With HSE06-D3(BJ)//r²SCAN+rVV10, we obtain for the etch step (*O)3Si(OCH3) + HF(g) → (*O)2SiF(OCH3) + *OH (HF breaking the Si-O back bond) on (101)-oriented α-cristobalite SiO2 with 4.9 single surface silanol groups per square nanometer (computational cell spanning 1.63 nm² in the surface plane) (remark: not checked against measurements) an adsorption energy before reaction (negative if bound) of -0.72 eV, a reaction energy (from the separated reactants to the product) of 0.37 eV and a reaction energy (from the separated reactants to the product, at the best site found) of -0.30 eV.

Calculations on the etch step (*Si)SiCl3 + HCl(g) → *SiH + SiCl4(g) (HCl breaking the last Si-Si back bond; once the site has reacted with 2 HCl) on Si(111) with one Cl on each top Si atom (simulation cell with a 1.15 nm² cross-section parallel to the surface) with RPBE//r²SCAN+rVV10 (remark: not checked against measurements; includes the strain of a crowded layer) yield an adsorption energy before reaction (negative if bound) of 0.06 eV and a reaction energy (from the separated reactants to the separated products) of -4.22 eV.